DFT results

the reaction CH2NH2* → CH2NH* + H* on Ni-terminated δ-Ni2Si(100) (axes b < a < c) | r2SCAN+rVV10//rev-vdW-DF2 (remark: not checked against measurements) | reaction energy (each species adsorbed separately): 0.12 eV
the reaction C6H6* → cyclo[CCHCHCHCHCH]* + H* on Ir(211) | RPBE//rev-vdW-DF2 (remark: not checked against measurements) | reaction energy (each species adsorbed separately): 0.48 eV